compound & symmetry & system & method & remark & result \\
\hline
model SiOCH: methylated a-SiO$_{2}$, 2.8 Si-CH$_{3}$ nm⁻², 1.4 OH nm⁻² & - & reaction O-H* + Ru(cymene)(chd) → O-Ru(chd)(cymene·H)* (Ru(cymene)(chd) = (1,3-cyclohexadiene)(p-cymene)ruthenium) at a full inhibitor layer of (dimethylamino)trimethylsilane (bound by SiMe3(NMe2) + H* → SiC3H9* + C2H7N; 0.7 per nm²), 1.45 nm² cell, gas at 10 Pa & transition-state theory on HSE06-D3(BJ)//r2SCAN+rVV10 & not checked against measurements; an unconfirmed saddle; one patch of a glass that a learned potential made; the slab may have a lower form; with estimated vibrations & log10 of the rate constant of the reaction from the adsorbed state in s⁻¹ (250 °C) -11.0 \\
Pca2_1 Hf$_{0.5}$Zr$_{0.5}$O$_{2}$ (110) slab in vacuum (8 cation layers) & - & polar axis c, Hf and Zr in alternate planes, at -3% biaxial strain, bare & r2SCAN+rVV10 & not checked against measurements & energy of the equally strained crystal that it was cut from relative to the bulk monoclinic (P21/c) phase without strain 127.1 meV per cation \\
wurtzite-structure GaN with 16.7% of its cation sites occupied by Y & - & (0001) film at 0% biaxial strain, one quasi-random Ga40Y8N48 cell & r2SCAN+rVV10 & - & density 5.890 g/cm³; effective polar phonon frequency (perpendicular to c) 517 cm-1; effective polar phonon frequency (along c) 462 cm-1 \\
MoOI$_{2}$ adsorbed on the Si-terminated (10$\bar{1}$1) surface of hexagonal MoSi$_{2}$ & - & - & RPBE//rev-vdW-DF2 & the same calculation in rev-vdW-DF2 missed its lab check & adsorption energy (negative if bound) -2.89 eV; formation energy (against Mo(s), HI(g), H2O(g) and H2(g)) -2.46 eV \\
gaseous SiCl3(SH) & - & name: trichloro(sulfanyl)silane & binary-encounter-Bethe (BEB) theory on Hartree-Fock orbitals with an ωB97M-V threshold & not checked against measurements & total electron-impact ionization cross section at 12 eV 0.238 Å²; total electron-impact ionization cross section at 15 eV 1.56 Å²; total electron-impact ionization cross section at 20 eV 5.23 Å²; total electron-impact ionization cross section at 30 eV 10.3 Å²; total electron-impact ionization cross section at 50 eV 14.2 Å²; total electron-impact ionization cross section at 70 eV 14.9 Å² \\
SiH$_{3}$* → SiH$_{2}$* + H* on the Si-terminated tetragonal WSi$_{2}$(112) surface & - & - & rev-vdW-DF2 & this method missed its lab check; no saddle, as the path falls straight to the products & energy of the proposed path's top above the adsorbed reactant 0.26 eV \\
elementary step SiHBr* + * → SiH* + Br* on Mo(111) & - & - & harmonic transition-state theory on RPBE//rev-vdW-DF2 & no saddle, as the path falls straight to the products; a reactant or product has no intact minimum; further bonds break past the saddle & log10 of the backward rate constant in s⁻¹ (300 °C, per site at unit coverages) -6.8 \\
gas-phase dissociative ionization e⁻ + GaMe2(OSiH3) → GaMe(OSiH3)⁺ + CH3 + 2 e⁻ & - & - & B2GP-PLYP-D3(BJ)//ωB97X-D3(BJ) & not checked against measurements & thermochemical threshold energy at 0 K 9.71 eV \\
amorphous SiC:H with a hydrogen content of 42 at.% (simulation cell Si$_{40}$C$_{44}$H$_{60}$) & - & reaction Si-CH3 + H2O → Si-OH + CH4 of one molecule with one Si-CH3 bond, at one 1.88 Å bond picked for a low transition state, with the attacked Si bonded to 2 C and 2 Si, and the leaving C to 3 H and 1 Si at angles of 108°, 109° and 114° to the bond, with the molecule beside it, before it reacts & r2SCAN+rVV10 & the glass is a bond-switching model & Bader charge of the attacked Si 1.69 e; Bader charge of the leaving C -0.72 e; Bader charge of the molecule's O -1.25 e; Bader charge of the transferred H 0.62 e \\
Si(100)-(2×1), with one H on each dimer atom & - & reaction Si-H* + Si3H8 → Si-SiH3* + SiH3(SiH3), 1.18 nm² cell & ωB97M-V//r2SCAN+rVV10 & not checked against measurements & reaction energy (from the separated reactants to the adsorbed products) -0.55 eV; reaction energy (from the separated reactants to the separated products) -0.27 eV; desorption energy of the gaseous product 0.28 eV \\
amorphous-phase In$_{2}$O$_{3}$ & - & O atom (bonded to 4 In; 2.93 Å from the defect) at an O vacancy holding one H (charge -1; as H on metal; the missing O was bonded to 3 In; nearest metals In at 1.8 Å, In at 1.9 Å, In at 2.2 Å, In at 3.5 Å and In at 3.5 Å) & LAK on r2SCAN geometries & such values missed their lab check; a learned potential made the glass; it may ionize in a larger cell; metals trap two of the electrons, and in HSE06 such forms are almost never as stable as charge +1 & quadrupole coupling C_Q of ¹⁷O -1.05 MHz \\
reaction Al(Me-amd)(C2H5)* → Al(Me-amd)* + C2H5* on Al-terminated RuAl(100) & - & Me-amd: N,N'-dimethylacetamidinate & rev-vdW-DF2 & this method missed its lab check & activation barrier from the adsorbed reactant 1.12 eV \\
the aqueous conversion of [Ru(C4H3O6)(H2O)3] (octahedral, doublet, ligand bound by 1 alcohol O and 2 carboxyl O, protonated at alcohol O) to [Ru(C4H3O6)(H2O)4] (octahedral, doublet, ligand bound by 1 alcohol O and 1 carboxyl O, protonated at alcohol O) & - & balanced by liquid water; ligand, in any protonation state: L-tartrate & PBE0-D3(BJ)/SMD//B3LYP-D4 with no outer waters & not checked against measurements & standard Gibbs energy change at 25 °C 30.5 kJ/mol \\
gaseous NCl2 & - & name: nitrogen dichloride & ωB97X-D3(BJ) & - & N-Cl distance (center to ligand) 1.683 Å; Cl-N-Cl angle 111 degrees \\
InGaZnO4 & P2/m & Al on Ga's site next to interstitial F, with its cations ordered, in its lowest form at each charge & HSE06 & not checked against measurements & relaxation volume (charge -1, Fermi level at the valence band top) 3.4 Å³; relaxation volume (charge -1, Fermi level at the conduction band bottom) -0.3 Å³; slope of the formation energy with tensile biaxial strain in the (001) plane (charge -1, Fermi level at the valence band top) -205 meV/%; slope of the formation energy with tensile strain under uniaxial stress along [100] (charge -1, Fermi level at the valence band top) -37 meV/% \\
monoclinic HfO$_{2}$ & - & $\mathrm{Ru_{i}}$, net spin 0 μB at charge 0 and 1 μB at charge -1, in a metastable form at charge 0 & HISS & a lower electronic state was found; one charge is never the lowest (negative U); the host also self-traps holes; such values missed their lab check & vertical emission energy if radiative (hole capture at charge -1) 3.56 eV \\
AuAl$_{2}$ (100) & No. 225 & fluorite-type structure, 18.0 Å slab, with a stepped cut in a cell of 4.25 × 8.49 Å, for the Al atom 1.09 Å below the outermost atom & r2SCAN & - & Bader charge 1.26 e; shortest Al-Au distance 2.595 Å \\
wurtzite-structure ZnO with 8.33% of its cation sites occupied by Mg & - & stress-free, one quasi-random Zn44Mg4O48 cell & r2SCAN+rVV10 & - & mean Born effective charge of Zn (perpendicular to c) 2.07 e; mean Born effective charge of Zn (along c) 2.12 e; mean Born effective charge of Mg (perpendicular to c) 1.91 e; mean Born effective charge of Mg (along c) 1.99 e; mean Born effective charge of O (perpendicular to c) -2.05 e; mean Born effective charge of O (along c) -2.11 e \\
indium zinc oxide (amorphous, 5 In per 1 Zn) & - & In atom (bonded to 5 O; to 6 O without the defect; 2.85 Å from the defect) at an O vacancy holding one H (charge +1; as H on metal; the missing O was bonded to 4 In and 1 Zn; nearest metals Zn at 1.9 Å, In at 2.4 Å, In at 2.6 Å, In at 2.8 Å and In at 2.8 Å) & LAK on r2SCAN geometries & such values missed their lab check, which had only other elements; a learned potential made the glass & quadrupole coupling C_Q of ¹¹⁵In 214 MHz \\
isolated Ni atom on unsupported graphene with a divacancy whose rim has 4 C sites occupied by O & - & - & r2SCAN+rVV10 & not checked against measurements; the atom falls into the opening, which then holds it; a hop in from further out wasn't calculated; leaving the opening costs more & barrier to pass through the sheet from where it lands 0.00 eV \\
gas-phase dissociation MoF5(SMe)⁺ → MoF5 + SMe⁺ & - & - & ωB97M-V//ωB97X-D3(BJ) & not checked against measurements & dissociation energy at 0 K 0.76 eV \\
the gas-phase reaction CH3NNH → CH3 + NHN & - & - & CCSD(T)//PBE0-D3(BJ) & - & reaction enthalpy at 298 K 215.1 kJ/mol \\
bare Cu(111) & - & reaction [C2F3O2]* + Ru(tmm)(CO)3 → [C2F3O2]Ru(tmm)(CO)2* + CO (Ru(tmm)(CO)3 = tricarbonyl(trimethylenemethane)ruthenium) at a full inhibitor layer of CF3COOH (bound by CF3COOH → C2O2F3* + ½ H2; 6.1 per nm²), 1.48 nm² cell & r2SCAN+rVV10 & not checked against measurements; a higher saddle may lie on the way; a spectator ligand has slipped on or left its metal & transition-state energy (relative to the separated reactants) 2.43 eV; activation barrier (from the adsorbed state) 2.77 eV \\
cubic GaAs & - & $\mathrm{Si_{i}}$, in the growth that favours it most, with chemical potentials relative to the elements of 0 eV for Si & r2SCAN with HSE06 band edges & a lower state may be missing; not checked against measurements & formation energy with Fermi level at valence band top (charge +3) 3.78 eV; formation energy with Fermi level at valence band top (charge +2) 2.79 eV; formation energy with Fermi level at valence band top (charge +1) 3.77 eV; formation energy with Fermi level at valence band top (charge -1) 5.89 eV; formation energy with Fermi level at valence band top (charge -2) 7.49 eV; formation energy with Fermi level in mid gap 4.15 eV \\